Mo2 Nb1 Se2 Te4 in P3m1, #156 / HSE06 hybrid DFT / density of electronic states g(E) within roughly 0.4 eV on either side of the Fermi level 0.425 states/eV per atom
Al3 As4 Ga4 P3 in Cm, #8, neutral antisite As on the Al sublattice (next to 1 As and 3 P), 28-atom cell / HSE06 hybrid DFT / computed largest eigenvalue gap in the neighborhood of the Fermi level 0.593 eV / computed highest occupied to lowest unoccupied eigenvalue gap 0.593 eV
Sc8CAs3S3 in R-3m, P substituting for As, 1 in 6 / HSE06 hybrid DFT / density of electronic states g(E) within roughly 0.4 eV on either side of the Fermi level 0.412 states/eV per atom
Sc3ZnN2 in P63/mmc, Cd substituting for Zn, 1 in 8 / DFT (PBEsol) / density of electronic states g(E) within roughly 0.4 eV on either side of the Fermi level 0.514 states/eV per atom
nickel silicide (Ni5Si) in P-62m, #189 / SevenNet-0 (machine-learned potential) / atomic volume 10.7 Å³/atom
hafnium titanium tin sulfide (HfTi2SnS8) in C2/m, #12 / BEEF-vdW / density of electronic states g(E) within roughly 0.4 eV on either side of the Fermi level 0.184 states/eV per atom
tetragonal zircon BiVO4 in I4_1/amd, #141, Pt atom occupying a vanadium lattice site, 1 in 6 / HSE06 hybrid DFT / computed highest occupied to lowest unoccupied eigenvalue gap 1.011 eV / total magnetic moment per cell 1 μ_B / largest single-site spin moment (m_max) 0.312 μ_B
strontium palladium antimonide (SrPd2Sb) in Pnma, #62, (100) facet, 7.8 Å film / HISS+SOC / density of electronic states g(E) within roughly 0.2 eV on either side of the Fermi level 0.526 states/eV per atom
Cu4CaCdSi2Te8 in Amm2 / PET-OMat-S (machine-learned potential) / isotropic shear modulus μ (Hill approximation) 10.84 GPa / VRH Young's modulus 30.10 GPa / max. Γ phonon freq. (computed cell) 351.2 cm-1 / mixing enthalpy with respect to I-42m Cu2CaSiTe4 and I-42m Cu2CdSiTe4 6.688 meV/atom / Poisson's ratio from the Hill-averaged bulk and shear moduli 0.388 / longitudinal acoustic velocity (polycrystalline average) 3.368 km/s
V4TiNbGa4 intermetallic in P4/m, #83 / rSCAN / density of electronic states g(E) within roughly 0.4 eV on either side of the Fermi level 0.692 states/eV per atom
barium germanide (Ba3Ge4) in Immm, #71, (010) facet, 12.4 Å film / HISS / computed band gap E_g 0.00 eV
silver gallium sulfide (Ag2GaS3) in Cc, #9 / DFT-LDA / density of electronic states g(E) within roughly 0.4 eV on either side of the Fermi level 0.511 states/eV per atom
CdI2-type CaI2, two-dimensional (2D) nanosheet, 2 layers / rVV10 / conduction band minimum below the vacuum level 3.10 eV
MgCu2TiS4 in I-4 / PET-OMat-S+D3(BJ) (machine-learned potential) / incompressibility 81 GPa
As1 Li2 Na1 O4 in Pmn2_1, #31, Pt atom occupying a Li lattice site, 25% Pt / SCAN (remark: doubtful) / total magnetic moment per cell 0.200 μ_B / largest single-site spin moment (m_max) 0.141 μ_B
ZrTi2Al5 intermetallic in I4/mmm, #139, Ge atom occupying an Al lattice site (next to 8 Al and 4 Zr), 1 in 25 / r2SCAN meta-GGA / lattice parameter along the a axis 3.996 Å / length of lattice vector c 16.64 Å / average distance from the dopant site to its 12 nearest neighbors 2.912 Å / change in cell volume per atom -0.023 %